DFT results

When one impact of a neutral 50 eV Ar atom on amorphous SiO2 with 2.1 OSiMe3 and 2.1 OH per nm² (incident along the normal, on a line that passes 1.65 Å from H 1.5 Å above the top and 0.92 Å from O 1.2 Å below the top, slab at 0 K, depths below the host's highest atom, negative above it) is calculated with r2SCAN molecular dynamics (remark: the total energy wasn't well conserved; one trajectory, not a mean; a learned potential made the glass), the kinetic energy of the slab (at 0.8 fs) is 0.00 eV, the kinetic energy of the slab (at 5 fs) is 0.00 eV, the kinetic energy of the slab (at 9.2 fs) is 0.01 eV, the kinetic energy of the slab (at 13.4 fs) is 0.05 eV, the kinetic energy of the slab (at 17.6 fs) is 0.29 eV and the kinetic energy of the slab (at 21.9 fs) is 0.60 eV.
We ran r2SCAN molecular dynamics on one impact of a neutral 50 eV Ar atom on monoclinic HfO2(-111) hydroxylated with 2.3 nm⁻² terminal and 2.3 nm⁻² bridging OH, then with 4.6 nm⁻² of the OH exchanged for F (normal incidence, aim point 0.1 Å from the highest-lying Hf, line–atom distances 1.88 Å (F, 0.6 Å above top) and 0.10 Å (Hf, 0.4 Å below top), 0 K slab, depth = distance below the highest host atom, negative when above) (remark: the pseudopotentials make the closest collision's repulsion too high; one trajectory, not a mean) and found that its kinetic energy of the slab (at 0.8 fs) is 0.00 eV, its kinetic energy of the slab (at 5 fs) is 0.00 eV, its kinetic energy of the slab (at 9.2 fs) is 0.00 eV, its kinetic energy of the slab (at 13.4 fs) is 0.01 eV, its kinetic energy of the slab (at 17.7 fs) is 0.14 eV and its kinetic energy of the slab (at 22.7 fs) is 7.24 eV.
When one impact of a neutral 50 eV Xe atom on p(2×2) asymmetric-dimer model of clean Si(100) (at normal incidence, aiming point 0.1 Å from the highest Si atom, line of incidence 0.10 Å from surface Si and 1.82 Å from Si at a depth of 1.4 Å, substrate at 0 K, depths relative to the highest substrate atom, positive into the substrate) is calculated with r2SCAN molecular dynamics (remark: one trajectory, not a mean), the kinetic energy of the slab (at 42.3 fs) is 21.18 eV, the kinetic energy of the slab (at 54 fs) is 23.98 eV, the kinetic energy of the slab (at 111.3 fs) is 15.76 eV, the kinetic energy of the slab (at 228.4 fs) is 9.38 eV, the kinetic energy of the slab (at 354.4 fs) is 7.89 eV and the kinetic energy of the slab (at 522.4 fs) is 6.75 eV.